Simulation summary

Al2SeSBr2 in Pm | evGW0@r2SCAN | optical transition energy (median) 9.516 eV
Cs₃Rb₃TeSe₅ in P31m, m/n superlattice, m = 1, n = 1 | r2SCAN | optical transition energy (median) 6.017 eV
Rb₂Pb₂AsBi in P3m1 | HSE12s | optical transition energy (median) 2.632 eV
ordered AlSb₀.₅As₀.₅ in P-42₁m, m/n superlattice, m = 2, n = 2 | HSE06 | optical transition energy (median) 4.738 eV
Sc₂C₃N₆ in C2/m | HSE06 | optical transition energy (median) 7.042 eV
ordered Sn₀.₅Ge₀.₅O₂ in Cmmm | mBJ | optical transition energy (median) 11.58 eV
Zr₂HfGeO₈ in P-1, m/n superlattice, m = 2, n = 2 | DD-RSH-CAM | optical transition energy (median) 11.68 eV
CaMgPN₃ in Cm, m/n superlattice, m = 1, n = 1 | HSE06 | optical transition energy (median) 9.656 eV
Y₂C₃N₆ in C2/m | mBEEF | optical transition energy (median) 7.488 eV
rutile TiO2 in P42/mnm | HSE06 | optical transition energy (median) 7.404 eV
ordered Ba₀.₅Ca₀.₅Mg₂Sb₂ in Cmme, m/n superlattice, m = 2, n = 2 | PBEsol | optical transition energy (median) 2.599 eV
BiSbNb₂O₈ in Cm, m/n superlattice, m = 1, n = 1 | MS0 | optical transition energy (median) 5.935 eV